DFT results

- HgGa2Se2 (R-3m): DD-r2SCANH with spin-orbit coupling computed E_g 2.17 eV
- Zr3SiO8 (P-43m): hybrid DFT (HSE06) computed E_g 5.59 eV
- sylvanite (AgAuTe4): DFT (r2SCAN) (remark: only rough, in a semimetal) intermediate principal plasma energy normalized to the largest 0.97
- Ra3Al3N5 (C2/c): Boltzmann equation in r2SCAN ratio of coherence conductivity κ_c to total lattice thermal conductivity κ_L at 300 K (BTE with the r2SCAN functional) 19.91 %, mode-averaged phonon linewidth normalized by frequency at 300 K with the r2SCAN meta-GGA 1.6 %
- AgAlGeSe4 (I-4, tetragonal): derived from AMSET without the carriers' screening of phonons (r2SCAN's bands fitted to HSE06's, with spin-orbit coupling), and from the phonons' Boltzmann equation (r2SCAN) peak p-type ZT at 600 K with the lattice thermal conductivity scaled from 300 K 0.68
- Li3MgAu2 (P-3m1, trigonal): DFT (r2SCAN) ρ_calc 7.55 g/cm3, decomposition energy (negative if stable) 6 meV atom⁻¹, cohesive energy 2.69 eV atom⁻¹, D(E_F) 0.28 per eV per atom
- Co5Si3 (P63/mcm): DFT (r2SCAN) magnetic moment per atom 0.59 μ_B/atom
- KLiBaZnF6 (F-43m): DFT (r2SCAN) lattice thermal conductivity along the most conductive direction at 300 K (BTE, r2SCAN) 1.87 W/(m·K)
- PbTi2O5 (Pmmn, orthorhombic): Boltzmann equation in r2SCAN ratio of coherence conductivity κ_c to total lattice thermal conductivity κ_L at 300 K (BTE with the r2SCAN functional) 16.40 %, ratio of largest to smallest principal lattice thermal conductivity at 300 K from the phonon Boltzmann equation at the r²SCAN level 2.94, lowest directional κ_L at 300 K (r2SCAN, phonon BTE) 1.37 W/(m·K), r2SCAN BTE mode-averaged phonon linewidth normalized by frequency at 300 K 3.89 %, r2SCAN direction-averaged lattice thermal conductivity κ_L at 300 K 2.8 W/(m·K)
- PrCd3P3 (P6_3/mmc, hexagonal): hybrid DFT (HSE06) ρ_calc 5.61 g/cm3, decomposition energy (negative if stable) -19 meV atom⁻¹
- ZnAlON (P3m1, trigonal), temperature: 300: DFT (r2SCAN) lattice thermal conductivity along the most conductive direction at 300 K (BTE, r2SCAN) 64.21 W/(m·K), Tr(κ_L)/3 of the isotopically pure material at 300 K (BTE, r2SCAN functional) 62.99 W/(m·K), 4-phonon to total scattering rate ratio for heat-carrying modes (phonon BTE, r2SCAN, 300 K) 6.3 %, phonon mean-free-path at a normalised accumulated thermal conductivity of 0.5 at 300 K (Peierls–Boltzmann equation, r²SCAN) 173.9 nm, lattice thermal conductivity along the a axis at 300 K from the Boltzmann transport equation with r2SCAN 64.21 W/(m·K), r2SCAN lattice thermal conductivity κ_L in the b direction at 300 K from the phonon Boltzmann equation 64.21 W/(m·K)
- Y3GaO6 (Cmc2_1, orthorhombic): r2SCAN+rVV10 V/N 13.1 Å^3/atom
- GeSiS3 (C2/m, monoclinic): HSE06, with r2SCAN's spin-orbit correction computed photodiode E_g 2.42 eV
- Dy11Ni4In9 (Cmmm): DFT (r2SCAN) ρ_calc 9.07 g/cm3, decomposition energy (negative if stable) -7 meV atom⁻¹, D(E_F) 0.49 per eV per atom
- CuGa2AsSe2 (I-4m2), temperature: 300: hybrid DFT (HSE06) largest eigenvalue of the κ_l tensor at 300 K (HSE06 + BTE) 9.78 W/(m·K), Tr(κ_L)/3 of the isotope-pure crystal at 300 K from the phonon Boltzmann equation with HSE06 8.73 W/(m·K), relative contribution of four-phonon processes to the scattering of heat-carrying modes at 300 K, from the Boltzmann transport equation with HSE06 13.5 %, Λ_50 at 300 K (phonon BTE, HSE06) 123.9 nm, phonon thermal conductivity along a at 300 K from the BTE with HSE06 force constants 9.78 W/(m·K), lattice contribution to the thermal conductivity along b at 300 K (Boltzmann transport, HSE06 hybrid functional) 9.78 W/(m·K)
- CaF2 (Pnma), (010) surface: r2SCAN+rVV10 E_surf 0.89 J/m²; vs observed: CaF2 (phase not stated): surface energy = 0.45 J/m² (78 K)